Calculated properties

InGaZnO₄ (amorphous), In atom (bonded to 6 O; 2.63 Å from the defect) at interstitial H (charge +1; as a hydroxyl; nearest metals Zn at 2.5 Å, Zn at 2.5 Å, In at 2.6 Å, In at 2.8 Å and In at 3.1 Å) / LAK on r2SCAN geometries (remark: such values missed their lab check, which had only other elements; a learned potential made the glass; includes a lasting rearrangement of the glass) / C_Q (e²qQ/h) of ¹¹⁵In 266 MHz